Relaxed structures from a DFT study of AlH3(N(CH3)3) adsorbed on Al/Sc-terminated Al3Sc(111) precovered with 3.4 N(CH3)2 per nm²

They can include metastable forms and reference structures, such as a clean host or a free molecule. Learned potentials proposed many of the starting structures, and made any amorphous part.

A slab (Al49C11H36N5Sc16), relaxed in rev-vdW-DF2 with the first 32 atoms held:
117
Lattice="11.5808 0 0 -5.7904 10.0292 0 0 0 30" pbc="T T F"
Sc 0 0 6
Al 2.895 0 6
Sc 5.79 0 6
Al 8.686 0 6
Al -1.448 2.507 6
Al 1.448 2.507 6
Al 4.343 2.507 6
Al 7.238 2.507 6
Sc -2.895 5.015 6
Al 0 5.015 6
Sc 2.895 5.015 6
Al 5.79 5.015 6
Al -4.343 7.522 6
Al -1.448 7.522 6
Al 1.448 7.522 6
Al 4.343 7.522 6
Al 1.448 0.836 8.364
Al 4.343 0.836 8.364
Al 7.238 0.836 8.364
Al 10.133 0.836 8.364
Sc 0 3.343 8.364
Al 2.895 3.343 8.364
Sc 5.79 3.343 8.364
Al 8.686 3.343 8.364
Al -1.448 5.85 8.364
Al 1.448 5.85 8.364
Al 4.343 5.85 8.364
Al 7.238 5.85 8.364
Sc -2.895 8.358 8.364
Al 0 8.358 8.364
Sc 2.895 8.358 8.364
Al 5.79 8.358 8.364
Al 5.814 1.597 10.716
Al 0.041 1.667 10.726
Sc 8.726 1.729 10.748
Al 1.474 4.196 10.723
Al 7.242 4.212 10.719
Al -2.889 6.688 10.73
Sc 0.025 6.722 10.718
Al 2.913 6.685 10.713
Sc 5.785 6.728 10.704
Al -4.315 9.183 10.745
Al -1.386 4.166 10.802
Al 4.4 4.182 10.763
Al -1.433 9.217 10.789
Al 1.46 9.194 10.847
Al 4.316 9.209 10.773
Sc 2.945 1.711 10.865
Al 6.954 2.492 12.943
Al 0.125 5.043 13.002
Al 5.864 5.034 13.025
Al -1.604 7.447 12.993
Al -2.969 9.835 13.043
Al 8.643 0.103 13.072
Al 1.294 2.501 13.086
Sc 2.957 4.947 13.147
Al 4.295 7.439 13.117
Sc 8.715 4.919 13.175
Sc 5.76 9.958 13.172
Al 7.217 7.406 13.295
Al -1.413 2.497 13.388
Al 1.513 7.452 13.375
Sc -0.059 9.896 13.59
Al 4.314 2.487 13.929
H 4.135 9.191 14.011
N -2.068 3.653 14.936
N 3.626 3.918 15.136
N 0.816 8.297 15.062
H 7.531 2.962 15.209
N 4.702 1.05 15.252
H -0.131 4.447 15.337
H -0.896 7.041 15.313
H -5.583 9.94 15.267
H 2.648 0.562 15.544
H 1.718 3.02 15.514
H 5.564 4.73 15.504
Al 5.79 8.273 15.475
H 2.64 9.341 15.505
H 6.805 1.14 15.572
C 8.449 3.118 15.789
C -0.994 4.024 15.869
C -0.053 7.453 15.89
C 2.422 3.737 15.964
C 4.581 4.63 15.994
C 1.941 8.624 15.957
C 3.58 0.696 16.12
C 5.861 1.24 16.133
H 1.888 4.698 16.102
H -2.773 8.116 16.081
H 4.225 5.651 16.23
H 2.518 7.718 16.219
H 8.735 2.156 16.265
H -3.228 6.421 16.271
H 0.509 6.598 16.32
H 4.538 7.987 16.436
H -0.643 3.145 16.45
H 5.869 2.231 16.627
H 8.205 3.833 16.601
H -1.353 4.783 16.591
H -0.456 8.036 16.741
H -1.987 9.791 16.663
C -3.189 7.391 16.786
H 5.862 0.472 16.924
H 3.402 1.473 16.888
H 1.577 9.065 16.904
H 2.682 3.369 16.978
H 4.724 4.093 16.957
N 7.022 7.785 17.163
H 6.444 5.763 17.36
H -4.144 9.851 17.436
H -2.545 7.315 17.682
C 6.424 6.685 17.953
C -4.561 9.009 17.998
H 5.386 6.932 18.201
H 5.982 9.247 18.27
H 7.01 6.532 18.877
H -3.968 8.847 18.917

A slab (Al49C11H36N5Sc16), relaxed in rev-vdW-DF2 with the first 32 atoms held:
117
Lattice="11.5808 0 0 -5.7904 10.0292 0 0 0 30" pbc="T T F"
Sc 0 0 6
Al 2.895 0 6
Sc 5.79 0 6
Al 8.686 0 6
Al -1.448 2.507 6
Al 1.448 2.507 6
Al 4.343 2.507 6
Al 7.238 2.507 6
Sc -2.895 5.015 6
Al 0 5.015 6
Sc 2.895 5.015 6
Al 5.79 5.015 6
Al -4.343 7.522 6
Al -1.448 7.522 6
Al 1.448 7.522 6
Al 4.343 7.522 6
Al 1.448 0.836 8.364
Al 4.343 0.836 8.364
Al 7.238 0.836 8.364
Al 10.133 0.836 8.364
Sc 0 3.343 8.364
Al 2.895 3.343 8.364
Sc 5.79 3.343 8.364
Al 8.686 3.343 8.364
Al -1.448 5.85 8.364
Al 1.448 5.85 8.364
Al 4.343 5.85 8.364
Al 7.238 5.85 8.364
Sc -2.895 8.358 8.364
Al 0 8.358 8.364
Sc 2.895 8.358 8.364
Al 5.79 8.358 8.364
Al 0.017 1.639 10.706
Al 5.808 1.639 10.708
Al 1.461 4.213 10.73
Al 7.253 4.214 10.732
Al -2.878 6.655 10.708
Al 2.913 6.655 10.706
Al -1.432 9.23 10.734
Al 4.359 9.229 10.732
Sc 2.911 1.718 10.76
Sc 8.701 1.719 10.759
Al -1.38 4.152 10.805
Al 4.413 4.15 10.806
Sc 0.015 6.731 10.757
Sc 5.808 6.732 10.759
Al -4.272 9.166 10.808
Al 1.516 9.166 10.809
Al 1.237 2.46 12.987
Al 7.028 2.46 12.99
Al 0.111 5.002 13.047
Al 5.908 5.006 13.049
Al -1.656 7.473 12.988
Al 4.139 7.474 12.987
Al 3.015 10.023 13.043
Al -2.776 10.023 13.05
Sc 2.944 4.86 13.201
Sc 8.735 4.858 13.212
Sc 0.055 9.873 13.221
Sc 5.846 9.875 13.215
Al 4.39 2.372 13.497
Al 10.178 2.368 13.488
Al 1.494 7.375 13.452
Al 7.287 7.383 13.491
N 3.638 3.504 14.966
N 9.432 3.479 14.983
N 0.78 8.48 14.959
N 6.562 8.511 14.981
H 7.697 2.238 15.264
H 1.893 2.279 15.25
H -0.977 7.275 15.25
H 4.809 7.3 15.265
H -0.349 4.568 15.403
H 5.434 4.604 15.388
H 2.625 9.501 15.364
H -3.199 9.574 15.402
C 2.637 2.85 15.831
C 8.444 2.803 15.845
C -0.212 7.819 15.83
C 5.566 7.85 15.847
C -1.18 4.069 15.927
C 4.594 4.121 15.912
C 1.775 9.038 15.892
C -4.037 9.087 15.924
H 2.088 3.6 16.431
H 3.121 2.136 16.527
H 8.944 2.081 16.526
H 7.894 3.537 16.465
H 4.087 4.893 16.523
H 0.278 7.077 16.496
H 6.051 7.123 16.53
H -0.736 8.562 16.459
H 5.032 8.596 16.467
H 1.306 9.815 16.524
H -0.741 3.293 16.588
H 5.017 3.366 16.602
H -1.676 4.822 16.57
H 2.191 8.246 16.553
H -3.609 8.305 16.585
H -4.519 9.844 16.572
H 5.214 0.891 17.325
H 7.664 0.903 18.464
H 0.799 8.769 18.562
Al 4.655 1.094 18.822
H 3.464 0.116 19.293
H 4.646 2.6 19.392
C 7.471 1.052 19.534
C 0.601 8.91 19.63
H 7.333 2.124 19.725
N 6.234 0.327 19.915
H -0.328 8.389 19.893
H 8.33 0.679 20.117
H 1.439 8.492 20.216
C 5.961 0.526 21.356
H 5.033 0.002 21.62
H 5.836 1.597 21.554
H 6.793 0.13 21.963

A slab (Al49C11H36N5Sc16), relaxed in rev-vdW-DF2 with the first 32 atoms held:
117
Lattice="11.5808 0 0 -5.7904 10.0292 0 0 0 30" pbc="T T F"
Sc 0 0 6
Al 2.895 0 6
Sc 5.79 0 6
Al 8.686 0 6
Al -1.448 2.507 6
Al 1.448 2.507 6
Al 4.343 2.507 6
Al 7.238 2.507 6
Sc -2.895 5.015 6
Al 0 5.015 6
Sc 2.895 5.015 6
Al 5.79 5.015 6
Al -4.343 7.522 6
Al -1.448 7.522 6
Al 1.448 7.522 6
Al 4.343 7.522 6
Al 1.448 0.836 8.364
Al 4.343 0.836 8.364
Al 7.238 0.836 8.364
Al 10.133 0.836 8.364
Sc 0 3.343 8.364
Al 2.895 3.343 8.364
Sc 5.79 3.343 8.364
Al 8.686 3.343 8.364
Al -1.448 5.85 8.364
Al 1.448 5.85 8.364
Al 4.343 5.85 8.364
Al 7.238 5.85 8.364
Sc -2.895 8.358 8.364
Al 0 8.358 8.364
Sc 2.895 8.358 8.364
Al 5.79 8.358 8.364
Al 0.017 1.64 10.706
Al 5.808 1.639 10.707
Al 1.462 4.215 10.732
Al 7.252 4.214 10.733
Al -2.879 6.653 10.705
Al 2.913 6.655 10.708
Al -1.433 9.229 10.731
Al 4.358 9.228 10.732
Sc 2.911 1.718 10.761
Sc 8.702 1.718 10.761
Al -1.379 4.152 10.807
Al 4.412 4.151 10.808
Sc 0.015 6.732 10.759
Sc 5.808 6.732 10.758
Al -4.274 9.166 10.807
Al 1.517 9.166 10.807
Al 1.235 2.462 12.987
Al 7.027 2.459 12.989
Al 0.116 5.008 13.046
Al -1.661 7.476 12.984
Al 4.143 7.472 12.987
Al -2.779 10.019 13.048
Al 3.013 10.02 13.047
Al 5.906 5.007 13.051
Sc 2.949 4.858 13.213
Sc 8.736 4.86 13.21
Sc 0.051 9.871 13.211
Sc 5.842 9.876 13.211
Al 4.386 2.364 13.49
Al 10.177 2.369 13.489
Al 1.507 7.386 13.459
Al 7.283 7.384 13.484
N 3.648 3.487 14.973
N 9.438 3.488 14.98
N 0.764 8.485 14.956
N 6.543 8.509 14.969
H 1.889 2.278 15.249
H -0.944 7.207 15.218
H 7.694 2.262 15.26
H 4.808 7.271 15.259
H 5.473 4.533 15.405
H -0.332 4.559 15.402
H -3.235 9.605 15.394
H 2.54 9.607 15.398
C 2.644 2.828 15.835
C 8.443 2.823 15.843
C -0.217 7.79 15.808
C 5.558 7.837 15.838
C -1.17 4.072 15.924
C 4.626 4.057 15.924
C -4.063 9.095 15.911
C 1.719 9.083 15.912
H 2.106 3.577 16.448
H -0.782 8.52 16.415
H 3.124 2.1 16.518
H 8.931 2.102 16.532
H 7.897 3.565 16.457
H 0.291 7.074 16.491
H 6.055 7.117 16.521
H 5.014 8.576 16.457
H -0.742 3.295 16.592
H 5.035 3.273 16.593
H -1.661 4.832 16.563
H 4.142 4.825 16.559
H -3.616 8.311 16.556
H 2.177 8.303 16.558
H -4.554 9.832 16.575
H 1.204 9.812 16.566
H 4.362 0.248 17.741
H -1.908 7.491 18.077
H 0.266 8.331 18.724
C -2.195 7.405 19.132
H -3.276 7.572 19.223
Al 3.817 0.295 19.255
H 2.219 0.257 19.45
H -1.944 6.394 19.496
C -0.011 8.237 19.781
N -1.474 8.432 19.922
H 0.28 7.238 20.148
H 4.664 1.186 20.295
H 0.512 9.009 20.359
C -1.858 8.32 21.349
H -2.939 8.486 21.444
H -1.603 7.32 21.738
H -1.328 9.088 21.925

A slab (Al49C11H36N5Sc16), relaxed in rev-vdW-DF2 with the first 32 atoms held:
117
Lattice="11.5808 0 0 -5.7904 10.0292 0 0 0 30" pbc="T T F"
Sc 0 0 6
Al 2.895 0 6
Sc 5.79 0 6
Al 8.686 0 6
Al -1.448 2.507 6
Al 1.448 2.507 6
Al 4.343 2.507 6
Al 7.238 2.507 6
Sc -2.895 5.015 6
Al 0 5.015 6
Sc 2.895 5.015 6
Al 5.79 5.015 6
Al -4.343 7.522 6
Al -1.448 7.522 6
Al 1.448 7.522 6
Al 4.343 7.522 6
Al 1.448 0.836 8.364
Al 4.343 0.836 8.364
Al 7.238 0.836 8.364
Al 10.133 0.836 8.364
Sc 0 3.343 8.364
Al 2.895 3.343 8.364
Sc 5.79 3.343 8.364
Al 8.686 3.343 8.364
Al -1.448 5.85 8.364
Al 1.448 5.85 8.364
Al 4.343 5.85 8.364
Al 7.238 5.85 8.364
Sc -2.895 8.358 8.364
Al 0 8.358 8.364
Sc 2.895 8.358 8.364
Al 5.79 8.358 8.364
Al 0.017 1.639 10.705
Al 5.807 1.638 10.707
Al 1.463 4.215 10.73
Al 7.252 4.214 10.733
Al -2.879 6.653 10.705
Al 2.914 6.656 10.708
Al -1.433 9.23 10.732
Al 4.359 9.229 10.732
Sc 2.911 1.718 10.76
Sc 8.701 1.719 10.761
Al -1.379 4.152 10.807
Al 4.413 4.151 10.808
Sc 0.015 6.732 10.758
Sc 5.809 6.732 10.758
Al -4.273 9.167 10.807
Al 1.517 9.166 10.808
Al 1.236 2.461 12.985
Al 7.022 2.461 12.989
Al 0.116 5.008 13.045
Al -1.661 7.476 12.984
Al 4.146 7.473 12.988
Al -2.781 10.02 13.05
Al 3.014 10.02 13.046
Al 5.905 5.009 13.053
Sc 2.95 4.861 13.208
Sc 8.735 4.86 13.21
Sc 0.051 9.872 13.214
Sc 5.844 9.876 13.213
Al 4.38 2.364 13.494
Al 10.177 2.369 13.488
Al 1.508 7.385 13.454
Al 7.283 7.384 13.487
N 3.645 3.496 14.971
N 9.436 3.486 14.978
N 0.769 8.482 14.954
N 6.553 8.51 14.978
H 1.859 2.325 15.245
H -0.934 7.197 15.217
H 7.692 2.259 15.258
H 4.806 7.29 15.265
H 5.483 4.517 15.408
H -0.334 4.557 15.399
H -3.213 9.585 15.402
H 2.551 9.596 15.39
C 8.441 2.819 15.842
C 2.623 2.864 15.831
C -0.212 7.787 15.807
C 5.561 7.845 15.845
C -1.171 4.069 15.922
C 4.626 4.056 15.925
C -4.046 9.084 15.92
C 1.727 9.079 15.906
H 2.097 3.626 16.437
H -0.785 8.519 16.405
H 3.082 2.129 16.519
H 8.93 2.098 16.529
H 7.896 3.56 16.457
H 0.295 7.078 16.498
H 6.052 7.118 16.526
H 5.025 8.587 16.467
H -0.743 3.292 16.589
H 5.021 3.27 16.599
H -1.662 4.829 16.562
H 4.151 4.835 16.553
H -3.608 8.293 16.564
H 2.182 8.3 16.555
H -4.528 9.828 16.583
H 1.217 9.816 16.555
H 4.618 0.466 17.502
H -1.854 7.872 18.25
H 0.427 8.555 18.64
Al 4.21 0.786 19.026
H 2.636 0.931 19.338
C -2.069 7.952 19.323
H -3.12 8.241 19.456
C 0.225 8.635 19.714
H -1.889 6.976 19.806
H 5.217 1.728 19.858
N -1.199 8.993 19.921
H 0.86 9.422 20.14
H 0.454 7.671 20.202
C -1.481 9.105 21.37
H -2.532 9.386 21.511
H -0.841 9.885 21.802
H -1.286 8.144 21.875

A slab (Al49C11H36N5Sc16), relaxed in rev-vdW-DF2 with the first 32 atoms held:
117
Lattice="11.5808 0 0 -5.7904 10.0292 0 0 0 30" pbc="T T F"
Sc 0 0 6
Al 2.895 0 6
Sc 5.79 0 6
Al 8.686 0 6
Al -1.448 2.507 6
Al 1.448 2.507 6
Al 4.343 2.507 6
Al 7.238 2.507 6
Sc -2.895 5.015 6
Al 0 5.015 6
Sc 2.895 5.015 6
Al 5.79 5.015 6
Al -4.343 7.522 6
Al -1.448 7.522 6
Al 1.448 7.522 6
Al 4.343 7.522 6
Al 1.448 0.836 8.364
Al 4.343 0.836 8.364
Al 7.238 0.836 8.364
Al 10.133 0.836 8.364
Sc 0 3.343 8.364
Al 2.895 3.343 8.364
Sc 5.79 3.343 8.364
Al 8.686 3.343 8.364
Al -1.448 5.85 8.364
Al 1.448 5.85 8.364
Al 4.343 5.85 8.364
Al 7.238 5.85 8.364
Sc -2.895 8.358 8.364
Al 0 8.358 8.364
Sc 2.895 8.358 8.364
Al 5.79 8.358 8.364
Al 0.006 1.621 10.691
Al 5.792 1.63 10.706
Al -1.494 4.239 10.692
Al 4.308 4.217 10.706
Al 2.852 6.662 10.74
Sc 5.768 6.713 10.689
Al 1.386 9.217 10.723
Sc 2.887 1.688 10.783
Sc 8.71 1.727 10.802
Al 7.149 4.144 10.799
Al -2.938 6.693 10.772
Sc -0.05 6.713 10.796
Al -4.364 9.188 10.757
Al -1.499 9.191 10.785
Al 4.265 9.165 10.819
Al 1.358 4.143 10.852
Al 4.544 2.573 12.916
Al -1.091 2.693 12.956
Al 5.68 5.052 13.027
Al 1.586 7.544 13.006
Al 7.278 7.443 13.137
Al -2.995 9.88 13.087
Al 2.788 10.001 13.067
Sc 2.819 4.897 13.22
Sc 8.604 4.88 13.153
Al 4.327 7.385 13.243
Sc 5.727 9.979 13.19
Al 7.229 2.457 13.296
Al 1.585 2.305 13.448
Al -0.09 5.243 13.355
Al -1.518 7.484 13.391
Sc -0.094 10.007 13.384
H 9.83 0.32 14.21
N 7.867 3.39 14.928
N 2.132 3.431 14.995
N -0.736 6.458 15.013
H 9.642 2.198 15.135
H 4.127 2.658 15.237
H 0.966 7.728 15.313
N -0.809 9.859 15.326
H 5.843 9.9 15.307
H 0.102 3.914 15.449
H 6.07 4.446 15.387
H -2.558 5.392 15.406
Al 4.506 8.863 15.446
H 6.906 0.686 15.541
H -2.708 8.992 15.576
C 8.848 2.655 15.747
C 3.272 3.019 15.832
C 6.894 3.921 15.894
C -1.731 5.897 15.933
C 0.339 7.009 15.861
C 1.019 3.577 15.951
H 6.825 6.888 15.988
C 6.037 0.379 16.156
H 0.996 6.209 16.242
C -1.919 9.487 16.165
H 8.376 1.841 16.328
H 3.178 9.241 16.277
H 0.788 2.608 16.442
H 4.58 5.96 16.37
H 2.98 2.203 16.521
H 6.457 3.12 16.52
H 9.337 3.327 16.474
H 3.627 3.861 16.457
H 7.384 4.636 16.585
H -1.275 5.156 16.614
H -2.184 6.685 16.56
H 3.41 0.335 16.667
H 5.695 1.267 16.729
H 1.277 4.299 16.748
H -0.083 7.545 16.729
H -4.297 8.392 16.83
C 6.705 7.464 16.918
H 0.635 9.671 16.892
H -1.608 8.803 16.985
N 5.282 7.808 17.106
C 4.475 6.58 17.272
H 3.418 6.856 17.39
H 7.078 6.872 17.774
H 5.718 9.592 18.149
H 4.812 6.012 18.159
C 5.139 8.67 18.299
H 4.083 8.932 18.434
H 5.516 8.147 19.196

A slab (Al49C11H36N5Sc16), relaxed in rev-vdW-DF2 with the first 32 atoms held:
117
Lattice="11.5808 0 0 -5.7904 10.0292 0 0 0 30" pbc="T T F"
Sc 0 0 6
Al 2.895 0 6
Sc 5.79 0 6
Al 8.686 0 6
Al -1.448 2.507 6
Al 1.448 2.507 6
Al 4.343 2.507 6
Al 7.238 2.507 6
Sc -2.895 5.015 6
Al 0 5.015 6
Sc 2.895 5.015 6
Al 5.79 5.015 6
Al -4.343 7.522 6
Al -1.448 7.522 6
Al 1.448 7.522 6
Al 4.343 7.522 6
Al 1.448 0.836 8.364
Al 4.343 0.836 8.364
Al 7.238 0.836 8.364
Al 10.133 0.836 8.364
Sc 0 3.343 8.364
Al 2.895 3.343 8.364
Sc 5.79 3.343 8.364
Al 8.686 3.343 8.364
Al -1.448 5.85 8.364
Al 1.448 5.85 8.364
Al 4.343 5.85 8.364
Al 7.238 5.85 8.364
Sc -2.895 8.358 8.364
Al 0 8.358 8.364
Sc 2.895 8.358 8.364
Al 5.79 8.358 8.364
Al 0.016 1.639 10.704
Al 5.808 1.638 10.708
Al 1.461 4.215 10.728
Al 7.253 4.214 10.732
Al -2.878 6.654 10.707
Al 2.913 6.657 10.707
Al -1.433 9.23 10.735
Al 4.356 9.229 10.732
Sc 2.911 1.718 10.758
Sc 8.702 1.718 10.761
Al -1.379 4.152 10.806
Al 4.413 4.151 10.805
Sc 0.015 6.733 10.76
Sc 5.807 6.733 10.759
Al -4.273 9.166 10.807
Al 1.515 9.167 10.812
Al 1.234 2.461 12.981
Al 7.028 2.46 12.989
Al 0.117 5.007 13.045
Al 5.909 5.009 13.046
Al -1.659 7.476 12.989
Al 4.14 7.474 12.988
Al -2.783 10.022 13.049
Al 3.011 10.019 13.052
Sc 2.948 4.865 13.198
Sc 8.739 4.858 13.213
Sc 0.048 9.871 13.226
Sc 5.842 9.874 13.209
Al 4.384 2.372 13.47
Al 10.176 2.365 13.488
Al 1.502 7.386 13.474
Al 7.287 7.383 13.489
N 3.655 3.505 14.958
N 9.442 3.484 14.98
N 0.75 8.485 14.967
N 6.548 8.501 14.975
H 1.873 2.329 15.234
H -0.943 7.185 15.232
H 7.688 2.271 15.262
H 4.817 7.259 15.259
H -0.32 4.543 15.399
H 5.487 4.536 15.393
H -3.227 9.589 15.401
H 2.522 9.617 15.403
C 8.445 2.823 15.845
C 2.649 2.852 15.818
C -0.226 7.779 15.824
C 5.556 7.835 15.84
C -1.16 4.06 15.923
C 4.642 4.056 15.91
C -4.07 9.104 15.918
C 1.705 9.088 15.92
H -0.807 8.497 16.429
H 4.998 8.579 16.441
H 3.13 2.098 16.472
H 8.928 2.095 16.528
H 2.133 3.6 16.452
H 7.909 3.567 16.464
H 0.288 7.078 16.514
H 6.049 7.128 16.539
H -4.575 9.873 16.534
H -0.734 3.275 16.584
H 5.056 3.259 16.561
H -1.642 4.819 16.568
H 4.167 4.82 16.557
H -3.645 8.344 16.605
H 2.167 8.313 16.567
H 1.189 9.815 16.575
H 4.57 0.673 17.526
H 1.943 1.401 18.229
H 3.68 2.998 18.719
Al 4.597 0.109 19.034
C 1.874 1.135 19.291
H -1.874 8.7 19.281
H 1.586 0.079 19.376
H 1.112 1.768 19.777
C 3.616 2.748 19.785
H 5.896 0.473 19.914
N 3.196 1.333 19.932
H 4.604 2.88 20.245
H 2.888 3.417 20.275
C 3.11 0.982 21.368
H -2.971 9.957 21.463
H 4.094 1.124 21.833
H 2.365 1.618 21.875

A slab (Al49C11H36N5Sc16), relaxed in rev-vdW-DF2 with the first 32 atoms held:
117
Lattice="11.5808 0 0 -5.7904 10.0292 0 0 0 30" pbc="T T F"
Sc 0 0 6
Al 2.895 0 6
Sc 5.79 0 6
Al 8.686 0 6
Al -1.448 2.507 6
Al 1.448 2.507 6
Al 4.343 2.507 6
Al 7.238 2.507 6
Sc -2.895 5.015 6
Al 0 5.015 6
Sc 2.895 5.015 6
Al 5.79 5.015 6
Al -4.343 7.522 6
Al -1.448 7.522 6
Al 1.448 7.522 6
Al 4.343 7.522 6
Al 1.448 0.836 8.364
Al 4.343 0.836 8.364
Al 7.238 0.836 8.364
Al 10.133 0.836 8.364
Sc 0 3.343 8.364
Al 2.895 3.343 8.364
Sc 5.79 3.343 8.364
Al 8.686 3.343 8.364
Al -1.448 5.85 8.364
Al 1.448 5.85 8.364
Al 4.343 5.85 8.364
Al 7.238 5.85 8.364
Sc -2.895 8.358 8.364
Al 0 8.358 8.364
Sc 2.895 8.358 8.364
Al 5.79 8.358 8.364
Al 0.022 1.742 10.738
Sc 8.724 1.675 10.685
Al -1.492 4.209 10.735
Al -4.348 9.18 10.678
Al -1.433 9.196 10.725
Al 4.3 9.176 10.724
Sc 2.919 1.666 10.804
Al 5.801 1.711 10.782
Al 1.481 4.181 10.751
Al 4.307 4.186 10.757
Al 7.259 4.196 10.831
Sc 5.769 6.646 10.765
Al -2.884 6.706 10.845
Sc -0.008 6.685 10.757
Al 2.88 6.7 10.789
Al 1.445 9.198 10.757
Al 0.005 4.872 12.924
Sc -0.015 0.038 13.016
Al 7.255 2.515 12.961
Al -4.372 7.648 12.985
Al -2.919 9.848 13.016
Al 1.394 2.507 13.147
Al 4.299 7.612 13.062
Al 1.447 7.658 13.144
Al 2.89 10.014 13.113
Sc 5.739 0.052 13.17
Al 10.093 2.563 13.22
Al 5.779 4.888 13.332
Al 4.428 2.551 13.414
Sc 2.871 5.085 13.442
Al -1.325 7.531 13.411
Sc -2.954 5.161 13.514
N 4.588 1.206 14.897
N 6.79 5.224 15.014
N -1.812 6.493 15.042
H 5.791 9.993 15.037
H 6.69 0.832 15.089
H 9.935 2.646 15.067
H -0.09 5.213 15.222
H 2.497 1.345 15.277
H 5.929 7.167 15.285
H 7.569 3.278 15.409
N 2.769 5.738 15.406
Al -0.322 1.564 15.455
H -3.343 7.9 15.539
H 3.077 7.804 15.594
C 5.753 0.857 15.699
H 2.464 3.66 15.67
C 3.433 1.101 15.797
C -0.764 5.833 15.835
C 6.102 6.23 15.841
C 7.064 4.11 15.929
C -2.52 7.344 16.01
H 3.034 9.795 16.095
H 3.334 0.082 16.212
H 5.121 5.84 16.161
C 2.803 6.934 16.21
H -0.17 9.9 16.185
C 2.556 4.587 16.263
H 0.744 2.339 16.366
H 6.13 3.713 16.379
H -0.137 6.576 16.366
H 5.953 1.6 16.497
H -1.822 8.077 16.465
H 8.284 1.397 16.571
H 3.538 1.806 16.645
H -1.216 5.168 16.598
H 6.684 6.476 16.745
H 1.821 7.149 16.686
H 7.718 4.445 16.759
H -2.926 6.735 16.837
C 8.832 0.508 16.905
H 1.625 4.672 16.863
H 3.397 4.442 16.98
H 3.537 6.853 17.044
H 5.151 8.952 17.032
N 10.221 0.902 17.205
H 8.339 0.086 17.8
H 9.694 2.872 17.755
C 5.18 9.779 17.752
H 0.437 0.044 17.914
C 10.209 2.004 18.191
H -0.341 2.292 18.428
H 4.737 9.453 18.71
H 9.682 1.689 19.109

A slab (Al49C11H36N5Sc16), relaxed in rev-vdW-DF2 with the first 32 atoms held:
117
Lattice="11.5808 0 0 -5.7904 10.0292 0 0 0 30" pbc="T T F"
Sc 0 0 6
Al 2.895 0 6
Sc 5.79 0 6
Al 8.686 0 6
Al -1.448 2.507 6
Al 1.448 2.507 6
Al 4.343 2.507 6
Al 7.238 2.507 6
Sc -2.895 5.015 6
Al 0 5.015 6
Sc 2.895 5.015 6
Al 5.79 5.015 6
Al -4.343 7.522 6
Al -1.448 7.522 6
Al 1.448 7.522 6
Al 4.343 7.522 6
Al 1.448 0.836 8.364
Al 4.343 0.836 8.364
Al 7.238 0.836 8.364
Al 10.133 0.836 8.364
Sc 0 3.343 8.364
Al 2.895 3.343 8.364
Sc 5.79 3.343 8.364
Al 8.686 3.343 8.364
Al -1.448 5.85 8.364
Al 1.448 5.85 8.364
Al 4.343 5.85 8.364
Al 7.238 5.85 8.364
Sc -2.895 8.358 8.364
Al 0 8.358 8.364
Sc 2.895 8.358 8.364
Al 5.79 8.358 8.364
Al 0.017 1.64 10.708
Al 5.808 1.641 10.708
Al 1.463 4.214 10.733
Al 7.252 4.215 10.733
Al -2.877 6.655 10.709
Al 2.913 6.655 10.708
Al -1.432 9.229 10.734
Al 4.358 9.229 10.733
Sc 2.912 1.718 10.761
Sc 8.702 1.718 10.761
Al -1.378 4.152 10.808
Al 4.412 4.152 10.807
Sc 0.017 6.733 10.761
Sc 5.808 6.733 10.762
Al -4.274 9.167 10.808
Al 1.517 9.167 10.807
Al 1.239 2.46 12.99
Al 7.03 2.459 12.991
Al -1.656 7.47 12.994
Al 4.134 7.474 12.991
Al 3.011 10.02 13.05
Al 0.116 5.007 13.051
Al 5.906 5.005 13.051
Al -2.778 10.02 13.051
Sc 2.947 4.858 13.213
Sc 8.736 4.858 13.213
Sc 0.053 9.872 13.215
Sc 5.843 9.873 13.216
Al 4.392 2.369 13.491
Al 10.179 2.369 13.486
Al 1.496 7.381 13.492
Al 7.284 7.382 13.493
N 3.652 3.489 14.98
N 9.441 3.488 14.976
N 0.76 8.504 14.977
N 6.545 8.503 14.977
H 1.925 2.238 15.261
H 7.702 2.255 15.259
H -0.98 7.272 15.262
H 4.807 7.269 15.259
H -0.337 4.575 15.398
H 5.453 4.578 15.403
H -3.23 9.585 15.401
H 2.573 9.575 15.397
C 2.658 2.821 15.843
C 8.451 2.817 15.842
C -0.233 7.839 15.844
C 5.55 7.837 15.843
C -1.171 4.079 15.92
C 4.617 4.085 15.925
C -4.064 9.09 15.922
C 1.735 9.089 15.922
H 2.094 3.566 16.436
H 3.149 2.121 16.55
H 8.944 2.095 16.525
H 7.907 3.556 16.46
H 0.259 7.122 16.533
H 6.039 7.124 16.537
H -0.78 8.58 16.457
H 4.999 8.578 16.451
H -0.736 3.3 16.583
H 5.051 3.314 16.596
H -1.666 4.832 16.563
H 4.122 4.845 16.56
H -3.633 8.313 16.586
H 2.163 8.313 16.589
H -4.558 9.843 16.566
H 1.247 9.849 16.56
H 0.51 4.673 18.361
H 1.964 5.733 18.394
C 1.095 5.385 18.969
H 0.47 6.25 19.226
H 1.867 2.839 19.288
H 3.294 3.932 19.305
C 2.429 3.581 19.882
N 1.565 4.737 20.215
H 3.815 6.441 20.267
H -0.192 3.546 20.437
H 2.782 3.116 20.81
C 0.401 4.28 21.01
H -0.226 5.146 21.259
Al 2.65 6.104 21.332
H 1.523 7.234 21.541
H 0.757 3.819 21.939
H 3.046 5.193 22.592
